Calculated properties

[r²SCAN] Au1 F5 Rh1 [C2/c, No. 15]: unsigned on-site spin magnetic moment (Au, w/ SOC) = 0.49 μB, total spin magnetic moment with spin-orbit coupling = 0.95 μB per formula unit
[r²SCAN] H1 O8 P2 Rb1 Zn2 [P-1, No. 2]: second-order elastic constant C45 = 0.4 GPa, second-order elastic constant C46 = -2.1 GPa, second-order elastic constant C56 = 1.8 GPa
[r²SCAN] Ni2 Rh3 V3 [Pmmm, No. 47]: K0 = 238 GPa
[r²SCAN] Dy2Sn2O7 [Fd-3m], 119Sn Mössbauer spectrum: Sn IS vs. CaSnO3 or SnO2 = 0.11 mm/s, QS(Sn) = -0.81 mm/s, principal component of the electric field gradient at the tin site = 9.77 ×10²¹ V/m², asymmetry parameter of the electric field gradient at Sn = 0.00